Co in Fm-3m, one bromine atom captured by a single vacancy, ferromagnetic state, Br–Co coordination number 12 by PBEsol on rescaled RPBE geometries (remark: not checked against measurements; the small cell strains the interstitial, raising its energy) -> binding energy E_b between the vacancy and the Br interstitial (zero-point vibrations omitted, positive if binding is favourable) 5.35 eV, Br–vacancy binding energy (relative to interstitial Br, positive for attraction, including RPBE zero-point energy) 5.38 eV